Computed values

r²SCAN, of the electrons alone, at long wavelengths gives MoO₇Te₂ (#14) a refractive index (RI) of 2.096 and a birefringence Δn of 0.137.
r²SCAN+rVV10 gives CsAsO₂ (cesium metaarsenite) (#7) a heat of formation of -1.7 eV per atom.
DFT-r2SCAN predicts that Ca₃Sc₂Ge₃O₁₂ (calcium scandium germanate) (#230) has a total (electronic + ionic) dielectric constant of 11.
DFT-r2SCAN predicts that Ba4AlSi3 (Pmc21) has an RMS Fermi velocity v_F,rms of 2.71 10⁵ m/s.
DFT-r2SCAN gives AlMo₂Si₅Tc (#107) a heat of formation of -0.5 eV per atom.
vdW-DF-cx gives Cl₆Pb₂Sr (#189) a density of 5.33 g/cc.
DFT-r2SCAN predicts that CoLiNbSe₄ (#160) has a magnetic moment per atom of 0.0 μB/atom.
DFT-r2SCAN predicts that AlC₂Cr₄Ge (#187) has a cell volume per atom of 11 Å3/atom.
DFT-r2SCAN gives Ca₂LaPd₂ (#148) a heat of formation of -0.6 eV per atom.
r²SCAN+rVV10, fully quasi-harmonic gives ZrGe (Fm-3m) an α_V/3 at room temperature (r2SCAN, full QHA) of 7.7 ppm/°C.
r²SCAN with independent particles and HSE06's gap, where absorption reaches 1 per μm predicts that AlNa₃P₂ (#72) (remark: by direct transitions alone, 0.26 eV above the indirect gap) has a threshold energy hν for an absorption coefficient of 1 per micron of 2.45 eV.
r²SCAN, of the electrons alone, at long wavelengths predicts that N-Nb2O5 (C2/m) has a refractive index (RI) of 2.210 and a birefringence Δn of 0.129. In the lab, Nb2O5 (B, C2/c) shows a refractive index of 2.64 (at 632.8 nm).
DFT-HSE06 predicts that ordered Ba₀.₅Sr₀.₅O (#141) has a magnetic moment per atom of 0.0 μB/atom.
r²SCAN+rVV10 gives cubic antiperovskite rubidium auride oxide a heat of formation of -0.7 eV per atom.
DFT-r2SCAN gives Al₂O₃ (aluminium oxide) (#33) a r2SCAN high-frequency relative permittivity of 3.03. As measured, Al2O3 (phase not stated) has an electronic permittivity of 3.1.
DFT-r2SCAN gives CsGaS₃Zn (#38) a cell volume per atom of 25 Å3/atom.
PBEsol, from the optical spectrum gives monoclinic molybdenum dioxide (wavelength: 633, thickness: 10) a plasma frequency of the conduction electrons of 2.61 eV.
r²SCAN+D4 predicts that WSe₂ (tungsten diselenide) (#187) has an electron DOS mass of 2.10 m0, a smallest vertical gap to the next band up among states near the conduction band edge of 0.81 eV, a m*_e along the lightest axis of 0.64 m0, an electron effective mass in the heaviest direction of 0.65 m0, a CB to CB+1 separation ΔE at the CBM k-point of 0.97 eV and a hole density-of-states effective mass of 1.30 m0.
r²SCAN+rVV10 predicts that TlVO₃ (thallium metavanadate) (#57) has a cell volume per atom of 16 Å3/atom.
r²SCAN, from the optical spectrum predicts that HfO₃₅Ta₁₅ (#6) has a plasma frequency of the conduction electrons of 1.17 eV.
BEEF-vdW gives CsLa₂Te₃ (#164) a heat of formation of -1.5 eV per atom.
DFT-r2SCAN predicts that TcSi (P213) has a heat of formation of -0.5 eV per atom.
DFT-PBEsol predicts that CaCu5-type lanthanum pentanickel (#191) has a density of 8.75 g/cc and a density of states at the Fermi level of 0.92 per eV per atom. Experiment gives LaNi5 (P6/mmm) a density of 8.3 g/cm³ (298 K, as-cast).
DFT-r2SCAN predicts that CuLuSn (#216) has a density of 9.26 g/cc, a cohesive energy per atom of 4.42 eV per atom and a density of states at the Fermi level of 0.137 per eV per atom.